* monoclinic cobalt phosphoselenide (CoPSe) (space group P2_1/c), +2.4% biaxial strain in the (100) plane, other dimensions held: GGA-PBEsol theoretical band gap 0.00 eV
* tetragonal BiTi2Hf2Sb (space group I4mm): r²SCAN volume 20.7 Å³/atom